According to HSE06, a vacancy of N next to interstitial H in β-Si3N4 [P63/m] (charge -3, spin 1/2, on the N site with 3 Si at a mean 1.74 Å, about Cs symmetry, nucleus: N with 3 Si at 1.71 to 1.83 Å, 3.63 Å from the atom with the most spin, mean of 2 alike) has a local p-channel spin population (PAW-sphere projection) of 0.016 electrons.